DFT results

[r2SCAN+rVV10] monoclinic Cu2ZrTe3 (space group C2/m): theoretical energy gap = 0.00 eV
[G0W0 with spin-orbit coupling] cubic Rb2Pb2O3 (space group I213): theoretical energy gap = 2.56 eV
[HSE06] monoclinic Bi2Te2O5(TeO3)2: theoretical energy gap = 4.06 eV
[HSE06] schafarzikite-type ZnSb2O4: theoretical energy gap = 3.63 eV